DFT-LDA run on monoclinic P21/c Hf0.5Zr0.5O2 co-doped with Sc (6.25%) and Ta (6.25%) on the cation sublattice, cell and ions relaxed to zero stress, single Hf14Zr14Sc2Ta2O64 SQS cell (remark: not checked against measurements) finished: theoretical energy gap (counting any defect levels) = 3.5 eV
G0W0@PBEsol on r2SCAN+rVV10 geometries run on orthorhombic RbTaO3 (Amm2) (remark: not checked against measurements; one mode may be slightly unstable) finished: theoretical energy gap = 3.8 eV
r2SCAN+rVV10 run on o-HfO2:Zr (Pca2₁, 25% of cations) with the dopants filling successive neighbouring cation planes stacked along [010], fully relaxed Hf24Zr8O64 supercell finished: theoretical energy gap (counting any defect levels) = 4.7 eV
r2SCAN+rVV10 run on (21-30)-oriented 180° domain wall in BN with the wurtzite structure, IDB* with kinks 2.5 u.c. apart, migration step = shift of the existing kinks, -2% biaxial strain ⊥ c (remark: not checked against measurements; small changes of the gap are unreliable) finished: theoretical energy gap (of a single domain, on the supercell's k-mesh) = 5.6 eV, theoretical energy gap (with the walls, on the supercell's k-mesh) = 5.6 eV, ΔE_VBM relative to a single domain = -0.01 eV, CBO relative to a single domain = 0.03 eV